Calculated properties

Q: What does r²SCAN+rVV10 with HSE06 band edges give for CdS(11-20) [P6_3mc]/SiO2(110) [I-42d] (remark: this method missed its lab check)?
A: The valence band offset of CdS with respect to SiO2 is 3.47 eV and the conduction band offset of CdS with respect to SiO2 is -2.17 eV.